Calculated properties

RPBE//rev-vdW-DF2 run on CH2OH adsorbed on Ru(10-15) precovered with 1.8 (EtCp) per nm², 1.69 nm² cell (remark: the same calculation in rev-vdW-DF2 missed its lab check on clean surfaces; the clean surface's cell may differ in width) finished: change in adsorption energy from the clean surface (positive if weaker) = 0.39 eV
optB88-vdW//rev-vdW-DF2 run on Al(CH3)3 adsorbed on Mo(110) precovered with 2.3 (Cp) per nm², 1.75 nm² cell (remark: the same calculation in rev-vdW-DF2 missed its lab check on clean surfaces; an adsorbed state may be short-lived; it may split as it lands; the clean surface's cell may differ in width) finished: change in adsorption energy from the clean surface (positive if weaker) = 0.15 eV